formula & symmetry & case & theory & remark & work function [eV] \\
\hline
MnNi5 & Cmmm & (010) surface, 20.9 Å film & HSE & doubtful & 4.06 \\